Calculated properties

| compound | symmetry | case | method | D(E) averaged from about 0.2 eV below to about 0.2 eV above E_F [states/eV per atom] |
|---|---|---|---|---|
| BCLa₄Pd₂Zn₂ | I4/mmm, tetragonal | uniaxial [100] strain of -1.2% | MS0 | 0.566 |